Calculated properties

* bare W(110) surface, HfI4 adsorbed on a full inhibitor layer of butanal (bound by butanal → C4H7O* + ½ H2; 4.0 per nm²), less one molecule per cell,, 1.48 nm² cell: r²SCAN+rVV10 (remark: not checked against measurements) adsorption energy of the intact molecule, negative when bound -1.94 eV
* gaseous bis(1-dimethylamino-2-propoxo)nickel (Ni(dmap)2), O atom (bonded to C and Ni; one of 2 alike), isolated molecule: r²SCAN on r²SCAN+rVV10 geometries O Bader charge (ground state) -1.13 e, O Bader charge (core-hole state, incl. hole charge) -0.69 e
* Ga2O3 in the amorphous phase, O atom (bonded to 3 Ga; 3.52 Å from the defect) at interstitial H (charge +1; as a hydroxyl; nearest metals Ga at 2.4 Å, Ga at 2.5 Å, Ga at 2.7 Å, Ga at 3.1 Å and Ga at 3.3 Å): LAK on r²SCAN geometries (remark: such values missed their lab check; a learned potential made the glass; includes a lasting rearrangement of the glass) ¹⁷O quadrupolar coupling constant C_Q 4.93 MHz
* HfO2 glass, reaction Hf-O + HBr → Hf-Br + H-O of one molecule with one Hf-O bond, at one 1.92 Å bond picked for a low transition state, with the attacked Hf bonded to 7 O, and the leaving O to 2 Hf at an angle of 113° to the bond: r²SCAN+rVV10 (remark: this method missed its lab check on reaction energies; a learned potential made the glass; other bonds change too; the search is unsure in glasses with a metal; the molecule falls apart with no barrier; the attacked bond doesn't fully break) Gibbs free energy of reaction at 25 °C with each gas at 1 bar 0.40 eV, Gibbs free energy of reaction at 400 °C with each gas at 1 bar 1.01 eV, Gibbs free energy of reaction at 900 °C with each gas at 1 bar 1.79 eV